compound  space group  system  functional  nearest-neighbour Cu–Se distance, charge state 0 [Å]  Cu displacement from the ideal lattice site, charge state 0 [Å]  nearest-neighbour Cu–Se distance, charge state -1 [Å]  Cu displacement from the ideal lattice site, charge state -1 [Å]
MgZn$_7$Se$_8$  F$\bar{4}$3m  copper dopant on a magnesium site (CuMg), ordered alloy  DD-RSH-CAM  2.42  0.01  2.43  0.01